Calculated properties

When the tetragonal HfTi$_{2}$Al$_{4}$ (101) surface (I4/mmm, #139) (4.1 Å film) is calculated with DFT-r2SCAN, the ⟨d$_{NN}$⟩ is 2.638 Å and the film thickness measured between the outermost atomic centers is 2.375 Å.
We ran DFT-r2SCAN on the hexagonal CaPtGa (11$\bar{2}$0) surface (P$\bar{6}$m2, #187) (6.4 Å film) and found that its ⟨d$_{NN}$⟩ is 2.627 Å, its film thickness measured between the outermost atomic centers is 4.303 Å and its closest atom–atom distance is 2.384 Å.
We ran HSE06+D3 on a sheet of HfSnPtSe6 (Cm) (2 layers) and found that its ⟨d$_{NN}$⟩ is 2.573 Å, its vertical height h between the lowest and highest atoms is 9.469 Å and its mean interlayer spacing ⟨d⟩ is 6.295 Å.
We ran DFT-r2SCAN on the tetragonal V$_{5}$Cr$_{4}$Zn (110) surface (P4/mmm, #123) (4.1 Å film) and found that its ⟨d$_{NN}$⟩ is 2.294 Å, its film thickness measured between the outermost atomic centers is 2.550 Å and its closest atom–atom distance is 2.182 Å.
When the tetragonal VW$_{2}$Cr$_{3}$ (110) surface (P4/mmm, #123) (8.4 Å film) is calculated with DFT-r2SCAN, the ⟨d$_{NN}$⟩ is 2.496 Å, the film thickness measured between the outermost atomic centers is 6.266 Å and the closest atom–atom distance is 2.454 Å.
We ran DFT-r2SCAN on the rhombohedral Ag$_{4}$Cu$_{3}$Al (11$\bar{2}$0) surface (R3m, #160) (7.0 Å film) and found that its ⟨d$_{NN}$⟩ is 2.570 Å, its film thickness measured between the outermost atomic centers is 5.825 Å and its closest atom–atom distance is 2.380 Å.
When the monoclinic In$_{2}$ZrCl$_{6}$ (001) surface (C2/m, #12) (17.2 Å film) is calculated with DFT-PBEsol, the ⟨d$_{NN}$⟩ is 2.595 Å, the film thickness measured between the outermost atomic centers is 14.60 Å and the closest atom–atom distance is 2.448 Å.
We ran DFT-r2SCAN on the tetragonal HfRu$_{2}$Si$_{2}$ (100) surface (I4/mmm, #139) (6.1 Å film) and found that its ⟨d$_{NN}$⟩ is 2.441 Å, its film thickness measured between the outermost atomic centers is 4.230 Å and its closest atom–atom distance is 2.285 Å.
We ran DFT-PBEsol on a slab cut parallel to the (100) plane of CaCuP$_{2}$ (about 10 Å thick (on the ordered crystal's own axes), with La for the outermost Ca) and found that its ⟨d$_{NN}$⟩ is 2.459 Å, its vertical height h between the lowest and highest atoms is 8.550 Å and its minimum distance d$_{min}$ from a substitution site to any atom in the rest of the slab is 2.840 Å.
We ran DFT-r2SCAN on the (110) surface of BaZnO2 (Pna21) (9.6 Å film) and found that its ⟨d$_{NN}$⟩ is 2.059 Å, its film thickness measured between the outermost atomic centers is 9.248 Å and its closest atom–atom distance is 1.869 Å.
When the orthorhombic InAlAsSb (100) surface (Pmmn, #59) (7.5 Å film) is calculated with DFT-PBEsol, the ⟨d$_{NN}$⟩ is 2.693 Å, the film thickness measured between the outermost atomic centers is 5.796 Å and the closest atom–atom distance is 2.553 Å.
When a 2D sheet of trigonal Nb$_{2}$Se$_{3}$ (P3m1, #156) (1 layer) is calculated with r2SCAN+D3(BJ), the ⟨d$_{NN}$⟩ is 2.594 Å, the vertical height h between the lowest and highest atoms is 6.824 Å and the lattice parameter along the a axis is 3.428 Å.
We ran DFT-r2SCAN on the tetragonal TiMoN (110) surface (I4$_{1}$md, #109) (5.9 Å film) and found that its ⟨d$_{NN}$⟩ is 1.976 Å, its film thickness measured between the outermost atomic centers is 4.522 Å and its closest atom–atom distance is 1.866 Å.
When the trigonal TlMnAsI$_{6}$ (11$\bar{2}$0) surface (P312, #149) (11.0 Å film) is calculated with DFT-PBEsol, the ⟨d$_{NN}$⟩ is 2.788 Å, the film thickness measured between the outermost atomic centers is 11.10 Å and the closest atom–atom distance is 2.649 Å.
We ran DFT-PBEsol on the (100) surface of Co3Pt3Ni2 (Immm) (5.4 Å film) and found that its ⟨d$_{NN}$⟩ is 2.500 Å, its film thickness measured between the outermost atomic centers is 3.563 Å and its closest atom–atom distance is 2.461 Å.
When the trigonal CsScGeBr$_{6}$ (11$\bar{2}$0) surface (P312, #149) (3.5 Å film) is calculated with DFT-r2SCAN, the ⟨d$_{NN}$⟩ is 2.603 Å, the film thickness measured between the outermost atomic centers is 3.478 Å and the closest atom–atom distance is 2.444 Å.